DFT results

RbLiTa2O6 in Fm-3m
functional: GGA-PBEsol
lowest optical phonon at the zone centre (negative if imaginary): -205.3 cm⁻¹
mean electronic relative permittivity: 5.553
long-wavelength refractive index (mean over directions): 2.356
birefringence (extraordinary less ordinary index): 0.000

InAlPBi in P3m1
functional: MACE-MPA-0 (machine-learned potential)
lowest optical phonon at the zone centre (negative if imaginary): 48.61 cm⁻¹

BeLa<sub>2</sub>P<sub>2</sub>Te in P-6m2
functional: GGA-PBE
lowest optical phonon at the zone centre (negative if imaginary): 33.05 cm⁻¹
mean electronic relative permittivity: 7.878

Ge<sub>2</sub>PBr, atomically thin sheet, -2% biaxial strain in its plane
functional: MACE-MPA-0 (machine-learned potential)
lowest optical phonon at the zone centre (negative if imaginary): -33.01 cm⁻¹